We ran r2SCAN on tetragonal Ba6Hf4O13 [P4/mmm] and found that its shear modulus is 69 GPa and its E-modulus is 174 GPa. We ran revTPSS on Ti3Pt2C2 [R-3m] and found that its magnetization M is 0.00 μ_B/atom.